crystal; symmetry; functional; result
Ga2GeSe; I-42d; HSE06+D3; computed E_g 1.4 eV
Rh2ZnSi; Fm-3m; r2SCAN meta-GGA; "modulus of elasticity in shear 73 GPa; Young's modulus E 197 GPa"
Y5AsSe4; Immm; r2SCAN meta-GGA; E_form -2.0 eV atom⁻¹
MoAl15Bi8As8; C2; r²SCAN+rVV10; cell volume per atom 27 Å³ per atom